Calculated properties

At the r²SCAN+rVV10//rev-vdW-DF2 level, an adlayer of TiCp on Si-terminated C49-TiSi2(021) (axes a < c < b) (1.9 nm² surface supercell) (remark: not checked against measurements; may be too high, as it was run without spin) shows an average formation energy per adsorbate with respect to solid Ti, CH₄ gas and H₂ gas, 3.7 adsorbates/nm² of 4.06 eV and an average formation energy per adsorbate with respect to solid Ti, CH₄ gas and H₂ gas, 4.2 adsorbates/nm² of 4.26 eV.
According to RPBE//rev-vdW-DF2, Br-covered TaSi₂(101̄2) surface with Si termination (atomic Br adlayer) (1.53 nm² surface supercell) (remark: not checked against measurements) has an adsorbate formation energy averaged over the layer, 0.7 nm⁻², with the chemical potential set by Br₂(g) of -1.51 eV, an adsorbate formation energy averaged over the layer, 2.6 nm⁻², with the chemical potential set by Br₂(g) of -1.49 eV, an adsorbate formation energy averaged over the layer, 3.9 nm⁻², with the chemical potential set by Br₂(g) of -1.44 eV, an adsorbate formation energy averaged over the layer, 5.2 nm⁻², with the chemical potential set by Br₂(g) of -1.47 eV and an adsorbate formation energy averaged over the layer, 6.5 nm⁻², with the chemical potential set by Br₂(g) of -1.37 eV.
According to rev-vdW-DF2, an adlayer of dmap on Ni/Si-terminated NiSi(111) (1.16 nm² cell, dmap: 1-dimethylamino-2-propoxide) (remark: not checked against measurements; may be far too high, as forms that rebuild the surface were set aside) has an adlayer formation energy per adsorbate at 5.2 nm⁻², from CH₄(g), H₂O(g), NH₃(g) and H₂(g) of 4.83 eV.
According to rev-vdW-DF2, adsorbed SiH on the Si-terminated (112) surface of tetragonal WSi₂ (1.24 nm² surface supercell) (remark: not checked against measurements) has an average formation energy per adsorbed species at 0.8 per square nanometre, relative to SiH₄ and H₂ in the gas phase of -0.31 eV and an average formation energy per adsorbed species at 9.6 per square nanometre, relative to SiH₄ and H₂ in the gas phase of -0.32 eV.
At the r²SCAN+rVV10//rev-vdW-DF2 level, an adlayer of CHC on Mo(111) (1.2 nm² cell) (remark: the surface itself rearranges) shows an average formation energy per adsorbed species at 13.3 per square nanometre, relative to CH₄ and H₂ in the gas phase of 3.19 eV.
At the RPBE//rev-vdW-DF2 level, a layer of adsorbed CH3C(NCH3)2 on the Co/Si-terminated CoSi₂(110) slab (1.21 nm² cell, Me-amd: N,N'-dimethylacetamidinate) (remark: not checked against measurements) shows an average formation energy per adsorbate at a coverage of 0.8 nm⁻², relative to gas-phase CH₄, NH₃ and H₂ of 4.65 eV, an average formation energy per adsorbate at a coverage of 1.6 nm⁻², relative to gas-phase CH₄, NH₃ and H₂ of 4.86 eV, an average formation energy per adsorbate at a coverage of 2.5 nm⁻², relative to gas-phase CH₄, NH₃ and H₂ of 5.08 eV and an average formation energy per adsorbate at a coverage of 3.3 nm⁻², relative to gas-phase CH₄, NH₃ and H₂ of 5.49 eV.
At the r²SCAN+rVV10//rev-vdW-DF2 level, an overlayer of CN on Si-terminated Mo₃Si(110) (1.35 nm² surface supercell) (remark: not checked against measurements) shows an average formation energy per adsorbate at a coverage of 0.7 nm⁻², relative to gas-phase CH₄, NH₃ and H₂ of 2.87 eV and an average formation energy per adsorbate at a coverage of 5.9 nm⁻², relative to gas-phase CH₄, NH₃ and H₂ of 2.69 eV.
At the RPBE//rev-vdW-DF2 level, an adlayer of atomic Cl on Si-terminated Mo5Si3(110) (1.01 nm² cell) (remark: not checked against measurements; the surface itself rearranges; at best metastable in rev-vdW-DF2) shows an adsorbate formation energy averaged over the layer, 10.9 nm⁻², with the chemical potential set by Cl₂(g) of -1.12 eV.
At the RPBE//rev-vdW-DF2 level, P/Cu(111) adlayer system with atomic P (0.9 nm² surface supercell) shows an average formation energy per adsorbed species at 1.1 per square nanometre, relative to PH₃ and H₂ in the gas phase of -0.06 eV, an average formation energy per adsorbed species at 4.4 per square nanometre, relative to PH₃ and H₂ in the gas phase of -0.28 eV, an average formation energy per adsorbed species at 6.7 per square nanometre, relative to PH₃ and H₂ in the gas phase of -0.27 eV, an average formation energy per adsorbed species at 8.9 per square nanometre, relative to PH₃ and H₂ in the gas phase of -0.23 eV, an average formation energy per adsorbed species at 11.1 per square nanometre, relative to PH₃ and H₂ in the gas phase of -0.17 eV and an average formation energy per adsorbed species at 13.3 per square nanometre, relative to PH₃ and H₂ in the gas phase of -0.13 eV.
According to r²SCAN+rVV10//rev-vdW-DF2, a SiH adlayer on the Si-terminated PtSi(011) surface (axes b < a < c) (1.58 nm² surface supercell) (remark: not checked against measurements; the surface itself rearranges; a forced packing, past saturation) has an average formation energy per adsorbed species at 12.7 per square nanometre, relative to SiH₄ and H₂ in the gas phase of -0.04 eV.
According to RPBE//rev-vdW-DF2, Br-covered NbSi₂(101̄2) surface with Si termination (atomic Br adlayer) (1.53 nm² surface supercell) (remark: not checked against measurements) has an adsorbate formation energy averaged over the layer, 0.7 nm⁻², with the chemical potential set by Br₂(g) of -1.61 eV, an adsorbate formation energy averaged over the layer, 2.6 nm⁻², with the chemical potential set by Br₂(g) of -1.60 eV, an adsorbate formation energy averaged over the layer, 3.9 nm⁻², with the chemical potential set by Br₂(g) of -1.55 eV and an adsorbate formation energy averaged over the layer, 5.2 nm⁻², with the chemical potential set by Br₂(g) of -1.54 eV.
According to r²SCAN+rVV10//rev-vdW-DF2, an overlayer of CH on Al-terminated Al₃Ti(110) (1.4 nm² surface supercell) (remark: not checked against measurements) has an average formation energy per adsorbed species at 0.7 per square nanometre, relative to CH₄ and H₂ in the gas phase of 1.39 eV, an average formation energy per adsorbed species at 2.1 per square nanometre, relative to CH₄ and H₂ in the gas phase of 1.40 eV, an average formation energy per adsorbed species at 4.3 per square nanometre, relative to CH₄ and H₂ in the gas phase of 1.45 eV and an average formation energy per adsorbed species at 6.4 per square nanometre, relative to CH₄ and H₂ in the gas phase of 1.50 eV.
At the r²SCAN+rVV10//rev-vdW-DF2 level, an adlayer of atomic O on Rh(111) (1.01 nm² cell) (remark: the slab's lower magnetic state isn't used) shows an adsorbate formation energy averaged over the layer, 13.9 nm⁻², with the chemical potential set by O₂(g) of -1.67 eV and an adsorbate formation energy averaged over the layer, 15.9 nm⁻², with the chemical potential set by O₂(g) of -1.56 eV.
At the optB88-vdW//rev-vdW-DF2 level, the (CH₃)₃CN/MoSi₂(110) adlayer (tetragonal, Mo/Si-terminated substrate) (1.61 nm² surface supercell) (remark: not checked against measurements; a forced packing, past saturation) shows an average formation energy per adsorbate at a coverage of 3.7 nm⁻², relative to gas-phase CH₄, NH₃ and H₂ of 2.13 eV.
At the r²SCAN+rVV10//rev-vdW-DF2 level, an OH adlayer on the Si-terminated IrSi(011) surface (axes b < a < c) (1.57 nm² surface supercell) (remark: not checked against measurements; may be far too high, as forms that rebuild the surface were set aside) shows an average formation energy per adsorbed species at 6.4 per square nanometre, relative to H₂O and H₂ in the gas phase of -1.21 eV.
According to RPBE//rev-vdW-DF2, an adlayer of CH on N-terminated ε-TaN(10-11) (1.12 nm² cell) (remark: not checked against measurements; the surface itself rearranges) has an average formation energy per adsorbed species at 11.6 per square nanometre, relative to CH₄ and H₂ in the gas phase of 2.32 eV.